First-principles data

r2SCAN, of the electrons alone, at long wavelengths predicts that BaGa2SiS6 [P1] has a double refraction of 0.061 and a refraction index of 2.254. r2SCANh, of the electrons alone, at long wavelengths gives monoclinic Zn$_2$I$_3$Cl$_3$ [C2, monoclinic] a double refraction of 0.591 and a refraction index of 1.905. r2SCAN, of the electrons alone, at long wavelengths gives rhombohedral Rb$_3$KBa$_4$Ti$_4$Nb$_4$O$_{24}$ [R3m, rhombohedral] a double refraction of 0.122 and a refraction index of 2.241. r2SCANh, of the electrons alone, at long wavelengths gives trigonal YTiTaO$_6$ (yttrium titanium tantalum oxide) [P3, trigonal] a double refraction of 0.253 and a refraction index of 2.091. r2SCAN, of the electrons alone, at long wavelengths predicts that orthorhombic Be$_2$Ga$_2$O$_5$ [Ima2, orthorhombic] has a double refraction of 0.033 and a refraction index of 1.920. r2SCAN, of the electrons alone, at long wavelengths gives rhombohedral RbBaTiNbO$_6$ [R3m, rhombohedral] a double refraction of 0.129 and a refraction index of 2.234. HSE06, of the electrons alone, at long wavelengths predicts that triclinic KN$_3$H [P1, triclinic] has a double refraction of 0.292 and a refraction index of 1.454. r2SCANh, of the electrons alone, at long wavelengths predicts that InPaO3 [Pm-3m] has a double refraction of 0.000 and a refraction index of 2.424.